Simulation summary

Formula; System; Method; Remark; Result
HBr adsorbed on the clean RuAl(110) surface; coverage 1.00 per nm², reacted: split into Br (on Al and Ru) and H (on Ru), 1 Br-H bond opened; rev-vdW-DF2; "the same calculation in r2SCAN+rVV10 missed its lab check; other products may be lower"; reactive adsorption energy from the gas (negative if exothermic) -2.44 eV
HfO2 with the monoclinic P21/c structure, Y acceptors on 6.25% of the cation sublattice, O-site vacancies (1.56%) providing charge compensation; clamped to the polar phase's (001) plane at -2% biaxial strain, in its own lowest orientation, one quasi-random Hf30Y2O63 cell; r2SCAN+rVV10; -; "mean Bader charge of Y 2.22 e; mean Bader charge of Hf 2.71 e; mean Bader charge of O -1.36 e"
polar orthorhombic (Pca21) ZrO2 with La on 12.5% of the cation sites and compensating vacancies on 3.12% of the O sites; stress-free, one quasi-random Zr28La4O62 cell, single domain, axis 1 the long one and 3 along the polarization as counted from fluorite; LDA; "not checked against measurements; the polar phase is strongly distorted"; "piezoelectric constant e31 1.81 C/m²; piezoelectric constant e32 -0.27 C/m²; piezoelectric constant e15 0.34 C/m²; piezoelectric constant e24 1.11 C/m²"
Co-doped Σ7(111) twist grain boundary in fcc Cu; one solute atom per 1.16 nm²; RPBE; only its sign in r2SCAN was checked against measurements; Rice-Wang change in the work of separation per solute atom (negative if embrittling) (solute at its most stable site on either fracture surface) 0.01 eV
MoO2(NH3)Cl(ad) → MoO2(NH2)Cl(ad) + H(ad) on β-Mo2N(001) (Mo/N-terminated); -; harmonic transition-state theory on r2SCAN+rVV10//rev-vdW-DF2; the same calculation in rev-vdW-DF2 missed its lab check on barriers; "log10 of the forward rate constant in s⁻¹ (200 °C) 8.0; log10 of the forward rate constant in s⁻¹ (300 °C) 8.7; log10 of the forward rate constant in s⁻¹ (400 °C) 9.2; log10 of the backward rate constant in s⁻¹ (300 °C, per site at unit coverages) -2.0"
Ru/Hf(0001) (single adatom); -; transition-state theory on RPBE with PBEsol's prefactor; "the same calculation in r2SCAN+rVV10 missed its lab check on barriers; the slab's magnetism may be an artefact"; "rate per path of hopping in the easiest direction (25 °C) 4.9e+07 s⁻¹; rate per path of hopping in the easiest direction (100 °C) 4.7e+08 s⁻¹; rate per path of hopping in the easiest direction (250 °C) 6.2e+09 s⁻¹; rate per path of hopping in the easiest direction (400 °C) 2.6e+10 s⁻¹"
amorphous InGaZnO4 cooled from the melt at 3 K/ps; "In atom (bonded to 6 O; 2.96 Å from the defect) at interstitial H (charge -1; as a hydroxyl; nearest metals Ga at 2.3 Å, Zn at 2.5 Å, Zn at 2.6 Å, In at 3.0 Å and Zn at 3.1 Å)"; r²SCAN; "such values missed their lab check, which had only other elements; a learned potential made the glass; it may ionize in a larger cell; metals trap two of the electrons, and in HSE06 such forms are almost never as stable as charge +1"; "quadrupole coupling C_Q of ¹¹⁵In -246 MHz; field-gradient asymmetry η 0.57"
SiMe3(OEt) adsorbed on bare TiN(100); coverage 0.86 per nm², intact; rev-vdW-DF2; -; shortest bond from adsorbate O to surface Ti 2.45 Å